DFT results

[DFT-PBEsol] trigonal ordered Ga₀.₇₅Al₀.₂₅P₀.₂₅Sb₀.₇₅ [#156], (112̄0) facet, d_slab = 4.2 Å: surface energy = 0.5 J/m²
[PET-MAD-S 1.6 (machine-learned potential)] tetragonal yttrium copper germanide YCu₆Ge₂ [#123], neutral vacant Cu site (14-fold site), 36-atom supercell, elemental reference states: energy of formation = 0.9 eV
[DFT-PBEsol] tetragonal Nb-Cr-Ru compound Nb₂CrRu [#123] (remark: without LO-TO splitting): top zone-centre optical mode = 280 cm⁻¹
[DFT-r2SCAN] monoclinic palladium silver oxide PdAgO₂ [#10]: isotropic shear modulus μ (Hill approximation) = 35.11 GPa, VRH Young's modulus = 96.95 GPa, ν_VRH = 0.381, vL (polycrystal) = 4.854 km s⁻¹, transverse elastic wave velocity in the polycrystal = 2.131 km s⁻¹, ΘD (elastic) = 302.9 K
[DFT-HSE06] monoclinic indium zirconium fluoride In₂ZrF₆ [#12], (010) facet, d_slab = 11.6 Å: electron affinity = 3.1 eV
[DFT-r2SCAN] orthorhombic Zr₃GeN [#63], O atom occupying a N lattice site, 1/6 substitution: lattice parameter a = 3.511 Å, unit-cell parameter b = 11.15 Å, lattice parameter c = 8.619 Å, average of the 6 shortest interatomic distances from the doping site = 2.326 Å, volumetric strain based on volume per atom = -0.118 %
[DFT-HSE06] rhombohedral magnesium lutetium titanium oxide MgLu₂TiO₆ [#148], (112̄0) facet, d_slab = 10.9 Å: surface energy = 1.1 J/m²
[DFT-PBEsol] TiNbFe4 [P-3m1], (10-10) surface, 4.0 Å film (remark: doubtful): ⟨dNN⟩ = 2.409 Å, geometric slab thickness excluding atomic radii = 2.797 Å, shortest interatomic distance = 2.279 Å
[r2SCAN+rVV10+SOC] monoclinic SnSi₆Ge₇ [#8]: computed largest energy gap near the Fermi level = 0.471 eV, computed HOMO-LUMO energy gap ΔEHL = 0.471 eV
[PBEsol+SOC] Sr2FeMoO6 [I4/m]: magnetic moment per atom = 0.4 μB per atom [observed: saturation moment per atom = 0.3 μB (magnetization)]
[HISS] tetragonal ordered Ga₀.₆₂₅Al₀.₃₇₅As [#115], In atom occupying a Ga lattice site (site 2 of 2), 1/20 substitution: computed largest energy gap near the Fermi level = 2.177 eV, computed HOMO-LUMO energy gap ΔEHL = 2.177 eV
[DFT-HSE06] LiTi3O6 [R3], neutral Ti vacancy (site 3 of 3), 40-atom cell: M_tot per cell = 0.000 Bohr magnetons, largest local spin magnetic moment μ_spin = 0.000 Bohr magnetons